First-principles data

amorphous In-Ga-Zn-O (In:Ga:Zn = 4:1:1), O atom (bonded to 3 In and 1 Ga at 1.87 to 2.28 Å), quenched structure 2, no defects | DFT (r2SCAN) (remark: such values missed their lab check; a learned potential made the glass) | C_Q(¹⁷O): 3.45 MHz | quadrupolar asymmetry parameter ηQ: 0.75
cation-deficient wurtzite Al₀.₇₅Sc₀.₂₅N with 6.25% of cation sites vacant to compensate Si on 18.8% of cation sites, fully relaxed, single Al₂₄Sc₁₂Si₉N₄₈ SQS | r2SCAN+rVV10 | effective number of nearest neighbors of Al: 3.9 | average bond length of Al: 1.896 Å | effective number of nearest neighbors of Si: 3.8 | average bond length of Si: 1.759 Å | effective number of nearest neighbors of Sc: 4.1 | average bond length of Sc: 2.088 Å
the reaction Ta(N(CH3)2)4N* → Ta(N(CH3)2)3N* + N(CH3)2* on N-terminated ε-TaN(10-11) | optB88-vdW//rev-vdW-DF2 (remark: the same calculation in rev-vdW-DF2 missed its lab check; no saddle, as the path falls straight to the products; the top lies below the separated reactants or products) | barrier along the proposed path, relative to the adsorbed reactant: -0.06 eV
amorphous In-Ga-Zn-O (In:Ga:Zn = 1:3:2), In atom (neighbours O at 2.08, 2.09, 2.10, 2.18 and 2.31 Å; nearest metal Ga at 3.04 Å; 2.56 Å from the defect) at an O vacancy (charge +1; the missing O was bonded to 1 In, 1 Ga and 1 Zn; nearest metals Zn at 1.7 Å, Ga at 1.9 Å, In at 2.6 Å, Ga at 3.0 Å and Ga at 3.0 Å) | DFT (r2SCAN) (remark: a learned potential made the glass; this form is never the stable one in HSE06) | Ns↑ − Ns↓ in the atom's PAW sphere: 0.002 electrons | p-projected spin density integrated over the atomic PAW sphere: 0.000 electrons | d-orbital spin population in the atom's PAW sphere: 0.000 electrons
(0001)-oriented wurtzite Al₀.₆₇Sc₀.₃₃N between shorted (001)-oriented platinum electrodes, thickness 8 cation planes, cation-ordered alloy (zigzag chains of the less abundant cation), fcc-Pt strained in plane to the ferroelectric, atomically sharp interfaces, monodomain | r2SCAN+rVV10 (remark: not checked against measurements; the electrode is strained by up to 5.8%) | internal electric field along the film normal (positive along the polarization): 1.2 MV/cm
reaction Ru(EtCp)(dmpd)* → Ru(CH3C(CH)CHC(CH2)CH3)(EtCp)* + H* on Ru(0001) precovered with 1.3 (EtCp) per nm², 1.59 nm² cell, dmpd: 2,4-dimethylpentadienyl | r2SCAN+rVV10//rev-vdW-DF2 (remark: the same calculation in rev-vdW-DF2 missed its lab check on clean surfaces' barriers; the barrier may be too high, as the path starts above the reactants' lowest state; any barrier to entering the layer is left out) | apparent activation barrier, referenced to the gas-phase reactant: -0.83 eV
HfO₂ (polar orthorhombic Pca2₁) doped with Sr on 3.12% of the cation sublattice and charge-balanced by vacancies on 1.56% of O sites, (001) film, +3% biaxial strain, Hf₃₁SrO₆₃ SQS cell, homogeneous polarization switching via Pbcm with O crossing the cation planes | DFT (LDA) (remark: not checked against measurements) | polarisation switching barrier: 152.4 meV per formula unit | ΔE between final and initial polarization states, E_final − E_initial, with dopants kept on their original sites: -0.1 meV per formula unit | half the switched polarization along c: 68.9 μC cm⁻²
an isolated pair of neutral Zr atoms, lowest electronic state found | scalar-relativistic r2SCAN (remark: the basis may hold a barely bound electron too tightly) | ΔE from the lowest to the next-lowest electronic configuration found at R = 0.35 Å: 0.67 eV
otherwise hydrogen-covered (0001̄) face of 4H-SiC with bilayer steps, reaction NH3(g) → NH2* + H* (dissociative adsorption; NH2 goes to the Si atom and H to the C atom) at an atom of a step's edge and a top atom bonded to it (bare Si and bare C), 2.62 nm² surface cell | r2SCAN+rVV10 (remark: this method missed its lab check on barriers) | surface reaction barrier from the adsorbed reactant, E_act: 0.55 eV | ETS relative to separated reactants: -0.90 eV | reverse barrier: 2.42 eV
Al-doped InGaZnO₄ (R3m, 25% of In sites substituted, 3.1×10²¹ cm⁻³), gallium and zinc occupying different crystal layers, neutral dopant superlattice, r2SCAN cell parameters of the undoped host, SOC excluded | HSE06 on r2SCAN geometries (remark: not checked against measurements) | host-band free-carrier count per dopant: 0.00 | computed bandgap of the undoped material: 2.996 eV | computed energy gap between the highest occupied and lowest unoccupied bands of the doped cell on the k-point mesh: 3.007 eV
gaseous IrOCl, name: chlorooxoiridium | ωB97X-D3(BJ) | Ir-O internuclear distance: 1.651 Å | Ir-Cl internuclear distance: 2.153 Å | Cl-Ir-O bond angle: 158 degrees
cubic rhodium aluminide in Pm3̄m, free-standing 0.8 nm diameter [110] nanowire, Al₈Rh₈ per period, 16 atoms in total | DFT (r2SCAN) | mean relative bond-length change Δd/d0 on relaxing the ideal bulk-truncated structure: -2.0 % | greatest width of the nanowire between atomic centres: 6.6 Å